## gaseous GaMe2(NEt2), name: (diethylamido)dimethylgallium
G0W0@ωB97X-D3(BJ)//ωB97X-D3(BJ) results
remark: not checked against measurements
binding energy of occupied level 20 counted down from the HOMO, degenerate levels counted once: 25.2 eV
binding energy of occupied level 21 counted down from the HOMO, degenerate levels counted once: 27.2 eV